DFT results

Task: estimate the HSE06 hybrid DFT result for tin on the indium site near the interface of a-HfO2 on a-In2O3 (3.0 Å into the amorphous In2O3 from interface 1) (remark: one site in one model; a metastable level; the glass itself may hold the carrier; includes a wider rearrangement of the stack; this method missed its lab check).
Answer: +3/+2 trap level above the valence band edge of amorphous In2O3 2.01 eV and +2/+1 trap level above the valence band edge of amorphous In2O3 0.37 eV